Computed values

Calculations on an isolated pair of neutral He and La atoms (lowest electronic state found) with scalar-relativistic r²SCAN yield an energy of the second-lowest electron configuration found relative to the lowest at r = 0.4 Å of 0.46 eV, an energy of the second-lowest electron configuration found relative to the lowest at r = 0.45 Å of 0.23 eV, an energy of the second-lowest electron configuration found relative to the lowest at r = 0.5 Å of 0.04 eV, an energy of the second-lowest electron configuration found relative to the lowest at r = 0.6 Å of 0.28 eV, an energy of the second-lowest electron configuration found relative to the lowest at r = 0.7 Å of 0.87 eV and an energy of the second-lowest electron configuration found relative to the lowest at r = 0.8 Å of 0.93 eV. Calculations on an isolated neutral Li–Hg atom pair (lowest electronic state found) with scalar-relativistic r²SCAN yield an energy of the second-lowest electron configuration found relative to the lowest at r = 1 Å of 0.75 eV, an energy of the second-lowest electron configuration found relative to the lowest at r = 1.1 Å of 0.56 eV, an energy of the second-lowest electron configuration found relative to the lowest at r = 1.2 Å of 0.47 eV, an energy of the second-lowest electron configuration found relative to the lowest at r = 1.3 Å of 0.40 eV, an energy of the second-lowest electron configuration found relative to the lowest at r = 1.4 Å of 0.33 eV and an energy of the second-lowest electron configuration found relative to the lowest at r = 1.5 Å of 0.25 eV. With scalar-relativistic r²SCAN, we obtain for an isolated pair of neutral O and Tl atoms (lowest electronic state found) an energy of the second-lowest electron configuration found relative to the lowest at r = 0.9 Å of 0.70 eV, an energy of the second-lowest electron configuration found relative to the lowest at r = 1 Å of 0.19 eV, an energy of the second-lowest electron configuration found relative to the lowest at r = 1.1 Å of 0.80 eV and an energy of the second-lowest electron configuration found relative to the lowest at r = 1.8 Å of 0.99 eV. Calculations on an isolated neutral Sr–Y atom pair (lowest electronic state found) with scalar-relativistic r²SCAN yield an energy of the second-lowest electron configuration found relative to the lowest at r = 0.6 Å of 0.41 eV, an energy of the second-lowest electron configuration found relative to the lowest at r = 0.7 Å of 0.28 eV, an energy of the second-lowest electron configuration found relative to the lowest at r = 0.8 Å of 0.68 eV, an energy of the second-lowest electron configuration found relative to the lowest at r = 0.9 Å of 0.72 eV, an energy of the second-lowest electron configuration found relative to the lowest at r = 1 Å of 0.11 eV and an energy of the second-lowest electron configuration found relative to the lowest at r = 1.1 Å of 0.30 eV. With scalar-relativistic r²SCAN, we obtain for an isolated pair of neutral Ga and Pd atoms (lowest electronic state found) an energy of the second-lowest electron configuration found relative to the lowest at r = 0.4 Å of 0.95 eV, an energy of the second-lowest electron configuration found relative to the lowest at r = 0.5 Å of 0.38 eV, an energy of the second-lowest electron configuration found relative to the lowest at r = 0.7 Å of 0.85 eV, an energy of the second-lowest electron configuration found relative to the lowest at r = 0.8 Å of 0.12 eV, an energy of the second-lowest electron configuration found relative to the lowest at r = 0.9 Å of 0.36 eV and an energy of the second-lowest electron configuration found relative to the lowest at r = 1 Å of 0.14 eV. With scalar-relativistic r²SCAN, we obtain for an isolated neutral Cr–Ta atom pair (lowest electronic state found) an energy of the second-lowest electron configuration found relative to the lowest at r = 0.7 Å of 0.56 eV, an energy of the second-lowest electron configuration found relative to the lowest at r = 1.5 Å of 0.62 eV, an energy of the second-lowest electron configuration found relative to the lowest at r = 1.8 Å of 0.21 eV and an energy of the second-lowest electron configuration found relative to the lowest at r = 2 Å of 0.55 eV. Calculations on an isolated neutral Cr–Ru atom pair (lowest electronic state found) with scalar-relativistic r²SCAN yield an energy of the second-lowest electron configuration found relative to the lowest at r = 1.2 Å of 0.19 eV, an energy of the second-lowest electron configuration found relative to the lowest at r = 1.3 Å of 0.45 eV, an energy of the second-lowest electron configuration found relative to the lowest at r = 1.4 Å of 0.77 eV, an energy of the second-lowest electron configuration found relative to the lowest at r = 1.5 Å of 0.87 eV, an energy of the second-lowest electron configuration found relative to the lowest at r = 1.6 Å of 0.92 eV and an energy of the second-lowest electron configuration found relative to the lowest at r = 1.8 Å of 0.41 eV. With scalar-relativistic r²SCAN, we obtain for an isolated pair of neutral Mg and V atoms (lowest electronic state found) an energy of the second-lowest electron configuration found relative to the lowest at r = 0.5 Å of 0.53 eV, an energy of the second-lowest electron configuration found relative to the lowest at r = 0.6 Å of 0.14 eV, an energy of the second-lowest electron configuration found relative to the lowest at r = 0.7 Å of 0.36 eV, an energy of the second-lowest electron configuration found relative to the lowest at r = 0.8 Å of 0.38 eV, an energy of the second-lowest electron configuration found relative to the lowest at r = 0.9 Å of 0.13 eV and an energy of the second-lowest electron configuration found relative to the lowest at r = 1 Å of 0.01 eV. Calculations on an isolated neutral Rb–Cs atom pair (lowest electronic state found) with scalar-relativistic r²SCAN yield an energy of the second-lowest electron configuration found relative to the lowest at r = 0.35 Å of 0.28 eV, an energy of the second-lowest electron configuration found relative to the lowest at r = 0.4 Å of 0.66 eV, an energy of the second-lowest electron configuration found relative to the lowest at r = 0.5 Å of 0.03 eV, an energy of the second-lowest electron configuration found relative to the lowest at r = 1 Å of 0.84 eV, an energy of the second-lowest electron configuration found relative to the lowest at r = 1.1 Å of 0.20 eV and an energy of the second-lowest electron configuration found relative to the lowest at r = 1.2 Å of 0.17 eV. With scalar-relativistic r²SCAN, we obtain for an isolated neutral Ga–Sb atom pair (lowest electronic state found) an energy of the second-lowest electron configuration found relative to the lowest at r = 2 Å of 0.06 eV, an energy of the second-lowest electron configuration found relative to the lowest at r = 2.2 Å of 0.50 eV and an energy of the second-lowest electron configuration found relative to the lowest at r = 2.4 Å of 0.34 eV. With scalar-relativistic r²SCAN, we obtain for an isolated neutral O–Si atom pair (lowest electronic state found) an energy of the second-lowest electron configuration found relative to the lowest at r = 0.1 Å of 0.03 eV, an energy of the second-lowest electron configuration found relative to the lowest at r = 0.125 Å of 0.88 eV and an energy of the second-lowest electron configuration found relative to the lowest at r = 0.8 Å of 0.20 eV. Calculations on an isolated neutral Ba–Os atom pair (lowest electronic state found) with scalar-relativistic r²SCAN yield an energy of the second-lowest electron configuration found relative to the lowest at r = 0.45 Å of 0.88 eV, an energy of the second-lowest electron configuration found relative to the lowest at r = 0.5 Å of 0.03 eV, an energy of the second-lowest electron configuration found relative to the lowest at r = 0.6 Å of 0.03 eV, an energy of the second-lowest electron configuration found relative to the lowest at r = 0.8 Å of 0.44 eV, an energy of the second-lowest electron configuration found relative to the lowest at r = 0.9 Å of 0.69 eV and an energy of the second-lowest electron configuration found relative to the lowest at r = 1 Å of 0.67 eV. With scalar-relativistic r²SCAN, we obtain for an isolated neutral Be–Xe atom pair (lowest electronic state found) an energy of the second-lowest electron configuration found relative to the lowest at r = 2.2 Å of 0.67 eV. With scalar-relativistic r²SCAN, we obtain for an isolated pair of neutral Ge and W atoms (lowest electronic state found) an energy of the second-lowest electron configuration found relative to the lowest at r = 0.9 Å of 0.95 eV, an energy of the second-lowest electron configuration found relative to the lowest at r = 1 Å of 0.12 eV, an energy of the second-lowest electron configuration found relative to the lowest at r = 1.1 Å of 0.63 eV, an energy of the second-lowest electron configuration found relative to the lowest at r = 1.2 Å of 0.40 eV, an energy of the second-lowest electron configuration found relative to the lowest at r = 1.3 Å of 0.06 eV and an energy of the second-lowest electron configuration found relative to the lowest at r = 1.8 Å of 0.47 eV.